Calculated properties

Rb2AgHg2Cl8 (C2/m) by r2SCAN+rVV10 -> mean atomic volume 27 Å^3/atom
ZrPuRb2Te4 (P2/m) by r2SCAN+rVV10 -> magnetic polarization J 0.25 T, spin polarization at E_F 99 %
Ni2InSn (Pmm2) by DFT (r2SCAN) -> real dielectric function ε_1(633 nm) -6.2, imaginary part of the dielectric constant at a wavelength of 633 nm 11
Fe5Ti6 (Immm), 57Fe Mössbauer spectrum by DFT (r2SCAN) -> ⟨δ⟩ relative to α-Fe -0.37 mm/s
Pd5Hf3 (P4/mmm) by DFT (r2SCAN) -> CIE L* 66, CIELAB a* 1, CIELAB b* -1, colour coordinate C* (CIELAB) 1
BaPtBi (P-6m2) by r2SCAN+rVV10 -> minimum platinum–bismuth bond distance d_min 2.71 Å, minimum barium–bismuth bond distance d_min 3.59 Å, minimum barium–platinum bond distance d_min 3.60 Å
Sn2RuY6 (P-62m) by DFT (r2SCAN) -> density of states at the Fermi level with spin-orbit coupling 0.47 per eV per atom
Pu2O5 (C2/c) by r2SCAN+U -> mean Bader atomic volume of plutonium 15.7 Å3, mean Bader atomic volume of oxygen 16.2 Å3
Mg11LaLi (C2/m) by DFT (r2SCAN) -> minimum lithium–magnesium bond distance d_min 2.89 Å, Mg–Mg nearest-neighbor distance 2.89 Å, minimum lanthanum–magnesium bond distance d_min 3.64 Å
ZnCs2Po2 (Ibam) by r2SCAN+rVV10 -> Bader partial charge averaged over Cs sites 0.74 e, Bader partial charge averaged over Zn sites 0.44 e, Bader partial charge averaged over Po sites -0.96 e
ZrAl2Si (I4/mmm) by DFT (r2SCAN) -> modulus of rigidity 77.9 GPa, Young's modulus 192 GPa, Poisson's ratio ν 0.23, density ρ 4.32 g/cc, inverse volume compressibility 117 GPa, universal anisotropy 0.75
ZrOTe (P4/nmm) by r2SCAN+rVV10 -> modulus of rigidity 37.5 GPa, Young's modulus 92.1 GPa, Poisson's ratio ν 0.23, density ρ 6.53 g/cc, inverse volume compressibility 38.7 GPa, universal anisotropy 3.8
Ag3PdY2 (Pmm2) by DFT (r2SCAN) -> ρλ along the worst axis 20.2 ×10⁻¹⁶ Ω m²
Ca2MoO4 (Pbca) by r2SCAN+U -> DOS effective mass m_d* of the conduction band 13 m0, CB effective density of states at 300 K 1.2e+21 cm⁻³, energy separation to the next conduction band of the same spin 0.00 eV, effective mass of holes 3.5 m0, hole density-of-states effective mass 6.2 m0, effective density of states at the valence band edge at 300 K 3.8e+20 cm⁻³
Cu2EuLiF8 (I422) by DFT (r2SCAN) -> formation energy relative to the convex hull 31 meV/atom, crystal binding energy relative to isolated atoms 4.30 eV per atom, density ρ 5.06 g/cc
RuNi3La2Si4 (P-4m2) by DFT (r2SCAN) -> reflectivity for light of wavelength 450 nm 47 %, reflectivity for light of wavelength 550 nm 50 %, reflectivity for light of wavelength 633 nm 49 %, reflectivity for light of wavelength 650 nm 49 %
NaHfO5P (C2/c) by DFT (r2SCAN) -> hole effective mass along the c axis 0.31 m0
In3TlNa4O8 (R-3m) by DFT (r2SCAN) -> ΔH_f -1.7 eV per atom
Mo3WSe4S4 (P3m1) by r2SCAN+rVV10 -> B/G 1.42, longitudinal acoustic velocity 4.02 km/s, transverse sound velocity 2.42 km/s, Debye sound velocity v_D 2.68 km/s, Debye temperature θ_D 297 K, minimum lattice thermal conductivity 0.68 W/m·K
SnY4SbN (Cmcm) by r2SCAN+rVV10 -> mean atomic volume 25 Å^3/atom
ZnCu2Si (R3m) by DFT (r2SCAN) -> ΔH_f 0.0 eV per atom
Cr2Tl3O8 (R-3m) by r2SCAN+rVV10 -> E(VB) − E(VB−1) in the spin channel of the valence-band maximum 0.64 eV
Al9Rh2Y (I41/amd) by DFT (r2SCAN) -> interband ε_2 at 0.5 eV 96, interband ε_2 at 0.75 eV 71, interband ε_2 at 1 eV 44, interband ε_2 at 1.25 eV 36, interband ε_2 at 1.5 eV 31, interband ε_2 at 2 eV 30
CsAgCmSe3 (Cmcm) by r2SCAN+rVV10 -> DOS at the Fermi level 0.57 per eV per atom